Simulation summary

* triclinic HfTiZr2O8 (space group P-1): DFT (PBEsol) (remark: doubtful: the cell and its end members may not have kept one structure) enthalpy of mixing ΔH_mix from the P21/c end members HfZrO4 and TiZrO4 8.171 meV per atom